monoclinic Mn2Fe3PtNi2 in Pm, neutral iron on the platinum site (Fe_Pt), periodic cell with 32 atoms by PBEsol (remark: doubtful: the cells may be in different spin or electronic states, so their differences needn't come from the stated change) → electronic density of states near the Fermi level (within about 0.4 eV) 1.117 states/eV per atom, spin polarisation near the Fermi level -13.20 %
monoclinic Mn2Pd3Ag6 in C2/m by r2SCAN → electronic density of states near the Fermi level (within about 0.4 eV) 0.342 states/eV per atom, spin polarisation near the Fermi level -18.60 %, maximum spin magnetic moment on a single atom 4.404 μB